With PET-OMat-S (machine-learned potential), we obtain for YInScAlN4 in No. 8 a formation energy of -1.1 eV/atom.
Calculations on Ta substituting for Ti in ZrTiO4 in I-4m2 (under -1% of biaxial strain in the (001) plane, 1 in 5) with r²SCAN (remark: doubtful: it includes the strain energy of another functional's geometry) yield a substitution energy of 0.9 eV.
Calculations on orthorhombic ZnGeN2 in No. 33 with optB88-vdW (remark: doubtful: it includes the strain energy of another functional's geometry) yield a formation energy of -0.3 eV/atom.
Calculations on indium at the cadmium position (site 3 of 6) in Cd6Se5Te in No. 156 (1 of 18 replaced) with r²SCAN (remark: doubtful: the moment doesn't fit the electron count, so bands are partly filled on this k-mesh) yield a calculated widest gap near the Fermi level of 0.261 eV and a calculated gap between filled and empty levels of 0.000 eV.
With MACE-MPA-0 (machine-learned potential), we obtain for a (100) slab of Ti2CoNiSi2 in No. 31 (slab thickness = 5.5 Å) a surface energy of 2.5 J/m2.
Calculations on a (100) slab of tetragonal BaNi2As2 in No. 139 (slab thickness = 4.2 Å) with GGA-PBEsol yield a density of states within about 0.2 eV of the Fermi level of 0.642 states/eV per atom.
Calculations on a (100) slab of TiNiSi2 in No. 31 (slab thickness = 7.6 Å) with vdW-DF2 yield a density of states within about 0.2 eV of the Fermi level of 0.476 states/eV per atom.
With r²SCAN, we obtain for In4Ga3AlN8 in No. 156 a lattice constant a of 3.352 Å and a lattice constant c of 21.98 Å.
With HSE, we obtain for a sheet of Hf3S4Se2 an electron affinity of 4.8 eV.
With DFT-LDA, we obtain for a neutral oxygen-site vacancy in cubic BaTiO3 in No. 221 (cell size N_atoms = 40) a calculated widest gap near the Fermi level of 2.010 eV and a calculated gap between filled and empty levels of 0.000 eV. Measurements on undoped BaTiO3 (Pm-3m) find a band gap of 3.41 eV (thermal gap from high-temperature equilibrium conductivity (above 600 C), conductivity minimum vs PO2).
With GGA-PBEsol, we obtain for a (100) slab of theta-Al2Cu (slab thickness = 6.1 Å) (remark: doubtful: it includes the strain energy of another functional's geometry) a surface energy of 1.5 J/m2.
Calculations on a (110) slab of 3C-SiC (15.4 Å thick hydrogen-passivated film) with HSE06+D3(BJ) yield an ionization potential of 5.7 eV.
With HSE, we obtain for a neutral selenium-site vacancy (site 2 of 3) in a sheet of ordered GeS0.25Se0.75 (cell size N_atoms = 32) (remark: doubtful: the k-points may have missed a band edge, or a crossing of bands) a calculated widest gap near the Fermi level of 1.276 eV and a calculated gap between filled and empty levels of 1.276 eV.
Calculations on C in No. 227 with GGA-PBE yield a lattice constant a of 3.568 Å, a density of 3.513 g/cm³, a mean distance to the nearest neighbour of 1.545 Å and a mean distance from C to its 4 nearest neighbours of 1.545 Å. In experiments on C (Fd-3m), a = 3.567 Å (diamond, 298 K, recovered after high-pressure laser heating, powder XRD) and the density is 3.5 g/cm³ (diamond, CVD).
With DFT-LDA, we obtain for Sn substituting for Ga (site 2 of 4) in GaAlN2 in R3m (8.33% Sn) (remark: doubtful) a net spin moment of the cell of 0.310 μB and a largest spin moment on one atom of 0.120 μB.
With RPBE, we obtain for the (110) surface of AlSb in F-43m (8.7 Å film) a calculated smallest direct gap of 1.337 eV. Experiment gives bulk AlSb (zincblende, F-43m) a smallest direct gap of 2.3 eV (0 K, at zone centre).